Computed values

When a neutral vacant Lu site (Va_Lu) in AgCl6Cs2Lu (No. 225) (supercell size: 40 atoms, reference: pure elements) is calculated with HSE06 hybrid DFT (remark: doubtful: it includes the strain energy of another functional's geometry), the energy of formation is 10.83 eV.

We ran r2SCAN meta-GGA on a neutral vacant Au site (Va_Au) (site 3 of 3) in AlAu8 (No. 12) (27-atom cell, Au-rich growth conditions) (remark: doubtful: the cells may differ in a second way, such as a distortion that only some of them made, so their differences needn't come from the stated change) and found that its energy of formation is 0.05 eV.

When a neutral Se vacancy (next to 2 Cu, 1 Rh and 1 Se) in Cu2RhSe4 (P2/m) (28-atom cell, from the pure elements) is calculated with r²SCAN+D3(BJ) (remark: doubtful: it includes the strain energy of another functional's geometry), the energy of formation is 2.37 eV.

When a neutral S interstitial in TiSn3S6Se2 (P-3m1) (36-atom cell, from the pure elements) is calculated with PET-OMat-S+D3(BJ) (machine-learned potential), the energy of formation is 1.23 eV.

We ran r²SCAN+D3(BJ) on a neutral vacant S site (Va_S) (site 6 of 10) in Mo4S10Ta (No. 8) (supercell size: 30 atoms, reference: pure elements) and found that its energy of formation is 3.30 eV.

We ran HSE06 hybrid DFT on a neutral vacant Ge site (Va_Ge) (site 3 of 5) in ordered Sn0.25Ge0.75 (No. 5) (36-atom cell, Sn-rich growth conditions) (remark: doubtful: it includes the strain energy of another functional's geometry) and found that its energy of formation is 2.69 eV.

When a neutral vacant Si site (Va_Si) (next to 4 Si) in ordered Ge2.5Si2.5C (No. 156) (supercell size: 36 atoms, reference: pure elements) is calculated with DFT (PBEsol) (remark: doubtful), the energy of formation is 1.60 eV.

When a neutral Se-on-Sb antisite defect (Se_Sb) (next to 1 Se and 5 Te) in a sheet of BiSbSeTe2 (supercell size: 20 atoms, reference: pure elements) is calculated with PET-MAD-S 1.6 (machine-learned potential), the energy of formation is 0.93 eV.

When a neutral vacant O site (Va_O) in F8Fe3H4O2 (No. 12) (supercell size: 34 atoms, reference: pure elements) is calculated with DFT-LDA (remark: not the ground state; doubtful: it includes the strain energy of another functional's geometry), the energy of formation is 4.42 eV.

We ran MS0 on a neutral Sn-on-Au antisite defect (Sn_Au) (next to 1 Au, 1 In and 6 Sn) in Au3In3PdSn3 (No. 156) (supercell size: 30 atoms, reference: pure elements) (remark: doubtful: it includes the strain energy of another functional's geometry) and found that its energy of formation is 0.93 eV.

We ran r2SCAN meta-GGA on a neutral Al-on-Se antisite defect (Al_Se) (site 1 of 4) in Al4GaSe7 (No. 31) (supercell size: 24 atoms, reference: pure elements) and found that its energy of formation is 1.88 eV.

When a neutral Cd vacancy (site 1 of 3) in Cd5HgTe6 (R3) (24-atom cell, from the pure elements) is calculated with HSE06 hybrid DFT (remark: doubtful: it includes the strain energy of another functional's geometry), the energy of formation is 3.43 eV.